Ba₃BeN₂O in P4/mmm; MACE-MPA-0 (machine-learned potential); GH: 22.45 GPa; E_VRH: 60.36 GPa; elastic stiffness constant C11: 103.0 GPa; elastic stiffness constant C12: 40.13 GPa; elastic stiffness constant C13: 43.74 GPa; elastic stiffness constant C33: 124.2 GPa
ZrPt₂ in Immm; PET-MAD-S 1.6 (machine-learned potential); GH: 50.48 GPa; E_VRH: 137.1 GPa; polycrystalline Poisson's ratio ν (Hill average): 0.358
Ca₂NiPt₃ in R-3m; PET-OMat-S (machine-learned potential); GH: 55.37 GPa; E_VRH: 144.0 GPa; elastic stiffness constant C11: 216.3 GPa; elastic stiffness constant C12: 88.06 GPa; elastic stiffness constant C13: 70.27 GPa; elastic stiffness constant C33: 196.8 GPa
Ta2TiW3 in Cmmm; MACE-MPA-0 (machine-learned potential); GH: 79.35 GPa; E_VRH: 214.9 GPa; polycrystalline Poisson's ratio ν (Hill average): 0.354; isotropic aggregate VP: 4.698 km s⁻¹; polycrystalline shear wave velocity: 2.233 km s⁻¹; Debye characteristic temperature from elastic data: 292.5 K
HgCdSSe in Pmm2; PET-OMAD-S (machine-learned potential); GH: 14.27 GPa; E_VRH: 39.37 GPa; polycrystalline Poisson's ratio ν (Hill average): 0.379; isotropic aggregate VP: 3.335 km s⁻¹; polycrystalline shear wave velocity: 1.471 km s⁻¹; Debye characteristic temperature from elastic data: 165.4 K
SrO in P6₃/mmc, initially wurtzite; PET-OMAD-S (machine-learned potential); GH: 24.61 GPa; E_VRH: 66.48 GPa; total energy with respect to the NaCl-type structure: 69.53 meV atom⁻¹; polycrystalline Poisson's ratio ν (Hill average): 0.350; vs experimental value: SrO (Fm-3m): shear modulus = 58.7 GPa, Young's modulus = 142.3 GPa (300 K, Hill average of single-crystal elastic constants), Poisson's ratio = 0.21
Sn₇S₂Se₂Te₃ in C2/m; PET-OMAD-S (machine-learned potential); GH: 23.58 GPa; E_VRH: 60.60 GPa; polycrystalline Poisson's ratio ν (Hill average): 0.285; isotropic aggregate VP: 3.557 km s⁻¹; polycrystalline shear wave velocity: 1.950 km s⁻¹; Debye characteristic temperature from elastic data: 214.5 K
Zr₂Co₂NiPd in C2/m; EAM (force field); GH: 55.01 GPa; E_VRH: 148.6 GPa; polycrystalline Poisson's ratio ν (Hill average): 0.351; isotropic aggregate VP: 5.283 km s⁻¹; polycrystalline shear wave velocity: 2.534 km s⁻¹; Debye characteristic temperature from elastic data: 343.7 K
PdPtAgZn in I4/mmm; SevenNet-0 (machine-learned potential); GH: 37.71 GPa; E_VRH: 104.7 GPa; elastic stiffness constant C11: 190.8 GPa; elastic stiffness constant C12: 123.2 GPa; elastic stiffness constant C13: 147.7 GPa; elastic stiffness constant C33: 184.1 GPa
BaAlGaTe₄ in P-42m; PET-OMAD-S (machine-learned potential); GH: 13.89 GPa; E_VRH: 34.90 GPa; highest phonon frequency at q = 0 for the cell used in the calculation: 317.7 1/cm; ΔE_mix vs. P4/nbm BaAl₂Te₄ and P4/nbm BaGa₂Te₄: 0.470 meV atom⁻¹; polycrystalline Poisson's ratio ν (Hill average): 0.257; isotropic aggregate VP: 2.847 km s⁻¹
Sr₂LaTaO₆ in C2/m; MACE-MPA-0 (machine-learned potential); GH: 45.75 GPa; E_VRH: 121.9 GPa; polycrystalline Poisson's ratio ν (Hill average): 0.333; isotropic aggregate VP: 5.376 km s⁻¹; polycrystalline shear wave velocity: 2.693 km s⁻¹; Debye characteristic temperature from elastic data: 360.2 K
SrRhGa in P4/nmm; MACE-MPA-0 (machine-learned potential); GH: 21.62 GPa; E_VRH: 52.26 GPa; elastic stiffness constant C11: 77.99 GPa; elastic stiffness constant C12: 22.38 GPa; elastic stiffness constant C13: 16.57 GPa; elastic stiffness constant C33: 30.91 GPa
ordered Rb₀.₅Na₀.₅ZnP in P-3m1; PET-OMat-S (machine-learned potential); GH: 26.80 GPa; E_VRH: 65.50 GPa; elastic stiffness constant C11: 120.6 GPa; elastic stiffness constant C12: 34.94 GPa; elastic stiffness constant C13: 9.72 GPa; elastic stiffness constant C33: 48.13 GPa
CdHg2ZnS4 in P3m1; PBEsol; GH: 18.60 GPa; E_VRH: 50.80 GPa; elastic stiffness constant C11: 84.66 GPa; elastic stiffness constant C12: 50.63 GPa; elastic stiffness constant C13: 46.58 GPa
V₃PtB₄ in Pmmm; PET-OMat-S (machine-learned potential); GH: 162.2 GPa; E_VRH: 401.4 GPa; polycrystalline Poisson's ratio ν (Hill average): 0.237; isotropic aggregate VP: 7.421 km s⁻¹; polycrystalline shear wave velocity: 4.355 km s⁻¹; Debye characteristic temperature from elastic data: 678.8 K
LuBiV₂O₈ in I-4m2; PET-OMAD-S (machine-learned potential); GH: 44.02 GPa; E_VRH: 118.0 GPa; highest phonon frequency at q = 0 for the cell used in the calculation: 864.9 1/cm; polycrystalline Poisson's ratio ν (Hill average): 0.340; isotropic aggregate VP: 5.374 km s⁻¹; polycrystalline shear wave velocity: 2.647 km s⁻¹
BaTiP₂S₈ in P-3; PET-OMat-S+D3(BJ) (machine-learned potential); GH: 26.41 GPa; E_VRH: 64.62 GPa; elastic stiffness constant C11: 90.55 GPa; elastic stiffness constant C12: 16.65 GPa; elastic stiffness constant C13: 24.84 GPa; elastic stiffness constant C33: 47.94 GPa
ordered Mg₀.₂₅Hg₀.₇₅Se₀.₂₅Te₀.₇₅ in R3m; PET-OMat-S (machine-learned potential); GH: 13.13 GPa; E_VRH: 34.98 GPa; elastic stiffness constant C11: 57.27 GPa; elastic stiffness constant C12: 26.38 GPa; elastic stiffness constant C13: 21.66 GPa; elastic stiffness constant C33: 58.58 GPa
Na₂SrSbH in P4/mmm; PET-MAD-S 1.6 (machine-learned potential); GH: 26.68 GPa; E_VRH: 61.69 GPa; elastic stiffness constant C11: 75.81 GPa; elastic stiffness constant C12: 12.64 GPa; elastic stiffness constant C13: 10.39 GPa; elastic stiffness constant C33: 54.32 GPa
MgZnHgO₃ in P2/m; PBEsol; GH: 27.83 GPa; E_VRH: 77.96 GPa; highest phonon frequency at q = 0 for the cell used in the calculation: 675.5 1/cm; ΔE_mix vs. R-3m Zn₂HgO₃ and R-3m Mg₂HgO₃: -3.434 meV atom⁻¹; polycrystalline Poisson's ratio ν (Hill average): 0.401; isotropic aggregate VP: 4.611 km s⁻¹
In₅Al₂As₇ in R3m; PBEsol; GH: 29.24 GPa; E_VRH: 75.35 GPa; elastic stiffness constant C11: 103.8 GPa; elastic stiffness constant C12: 40.10 GPa; elastic stiffness constant C13: 33.50 GPa; elastic stiffness constant C33: 112.4 GPa
Ba₂TaS₂Se₂ in I4/mmm; PET-OMat-S (machine-learned potential); GH: 29.37 GPa; E_VRH: 75.37 GPa; elastic stiffness constant C11: 127.1 GPa; elastic stiffness constant C12: 40.59 GPa; elastic stiffness constant C13: 26.71 GPa; elastic stiffness constant C33: 89.49 GPa
Ga₂AlBAs₄ in R3m; PBEsol; GH: 46.45 GPa; E_VRH: 116.5 GPa; elastic stiffness constant C11: 139.5 GPa; elastic stiffness constant C12: 47.32 GPa; elastic stiffness constant C13: 40.07 GPa; elastic stiffness constant C33: 177.5 GPa
Sc₃AgAl₃Ge₂ in P-62m; PET-OMAD-S (machine-learned potential); GH: 42.87 GPa; E_VRH: 111.3 GPa; elastic stiffness constant C11: 135.1 GPa; elastic stiffness constant C12: 71.41 GPa; elastic stiffness constant C13: 65.66 GPa; elastic stiffness constant C33: 154.4 GPa
Ca₄AsS₂Cl in I4/mmm; LDA; GH: 38.88 GPa; E_VRH: 94.65 GPa; elastic stiffness constant C11: 137.1 GPa; elastic stiffness constant C12: 19.29 GPa; elastic stiffness constant C13: 19.35 GPa; elastic stiffness constant C33: 113.5 GPa
BeSeO4 in I-4; MACE-MPA-0 (machine-learned potential); GH: 28.98 GPa; E_VRH: 67.52 GPa; elastic stiffness constant C11: 78.12 GPa; elastic stiffness constant C12: -11.76 GPa; elastic stiffness constant C13: 27.17 GPa; elastic stiffness constant C33: 70.94 GPa
Y₆Al₂C in Fm-3m; r2SCAN; GH: 45.97 GPa; E_VRH: 110.4 GPa; elastic stiffness constant C11: 113.1 GPa; elastic stiffness constant C12: 35.64 GPa; elastic stiffness constant C44: 51.54 GPa; polycrystalline Poisson's ratio ν (Hill average): 0.201
CGe₃Si₈ in P3m1; PET-OMAD-S (machine-learned potential); GH: 48.25 GPa; E_VRH: 122.7 GPa; elastic stiffness constant C11: 152.2 GPa; elastic stiffness constant C12: 57.59 GPa; elastic stiffness constant C13: 49.26 GPa; elastic stiffness constant C33: 191.4 GPa
CsSeO₄ in P-1; r2SCAN; GH: 8.14 GPa; E_VRH: 20.62 GPa; polycrystalline Poisson's ratio ν (Hill average): 0.266; isotropic aggregate VP: 2.572 km s⁻¹; polycrystalline shear wave velocity: 1.452 km s⁻¹
ordered Al₀.₅Ga₀.₅VO₄ in Cm; PBEsol; GH: 71.37 GPa; E_VRH: 187.1 GPa; highest phonon frequency at q = 0 for the cell used in the calculation: 953.1 1/cm; ΔE_mix vs. C2/m AlVO₄ and C2/m GaVO₄: 5.018 meV atom⁻¹; polycrystalline Poisson's ratio ν (Hill average): 0.310; isotropic aggregate VP: 7.940 km s⁻¹
HgZn₅Se₂Te₄ in P3m1; PET-OMAD-S (machine-learned potential); GH: 21.19 GPa; E_VRH: 55.76 GPa; elastic stiffness constant C11: 79.03 GPa; elastic stiffness constant C12: 38.54 GPa; elastic stiffness constant C13: 30.48 GPa; elastic stiffness constant C33: 96.59 GPa
Ca3ZnO4 in Pm; rigid-ion Morse (force field); GH: 19.87 GPa; E_VRH: 55.50 GPa; polycrystalline Poisson's ratio ν (Hill average): 0.397; isotropic aggregate VP: 5.891 km s⁻¹; polycrystalline shear wave velocity: 2.440 km s⁻¹; Debye characteristic temperature from elastic data: 329.5 K